Computed values

Formula, Space group, Functional, Optical birefringence at λ = 589 nm (provided ħω is below the direct bandgap), sub-direct-gap refractive index n(589 nm)
stibiocolumbite (NbSbO4), -, "r²SCAN with independent particles and HSE06's gap, at 589 nm", 0.044, 2.41
Ag2W2O7, No. 2, "r²SCAN with independent particles and HSE06's gap, at 589 nm", 0.119, 2.27
cubic ZrOS, -, "r²SCAN with independent particles and HSE06's gap, at 589 nm", 0.000, 2.68
InSnBr3, No. 63, "r²SCAN+rVV10 with independent particles and HSE06's gap, at 589 nm", 0.130, 2.72
BaNb6O16, No. 38, "r²SCAN with independent particles and HSE06's gap, at 589 nm", 0.354, 2.40
Ba2SrSn2O7, I4/mmm, "r²SCAN with independent particles and HSE06's gap, at 589 nm", 0.023, 1.97
KCuS, No. 62, "r²SCAN+rVV10 with independent particles and HSE06's gap, at 589 nm", 0.489, 2.07
ZnP2S3, P3, "r²SCAN+rVV10 with independent particles and HSE06's gap, at 589 nm", 0.296, 2.48
Cd2Nb2O7, No. 227, "r²SCAN with independent particles and HSE06's gap, at 589 nm", 0.000, 2.37
GeSiP2, P3m1, "r²SCAN+rVV10 with independent particles and HSE06's gap, at 589 nm", 0.150, 3.46
K4SeS, I41/amd, "r²SCAN with independent particles and HSE06's gap, at 589 nm", 0.000, 1.86
CuN3, No. 141, "r²SCAN with independent particles and HSE06's gap, at 589 nm", 1.240, 2.56
TeBr2Cl2, No. 121, "r²SCAN+rVV10 with independent particles and HSE06's gap, at 589 nm", 0.167, 2.35
RbBr2Cl, No. 26, "r²SCAN+rVV10 with independent particles and HSE06's gap, at 589 nm", 1.023, 2.27
AcSeBr, P21/c, "r²SCAN with independent particles and HSE06's gap, at 589 nm", 0.116, 2.21
ZnTe2O5, No. 60, "r²SCAN with independent particles and HSE06's gap, at 589 nm", 0.080, 2.21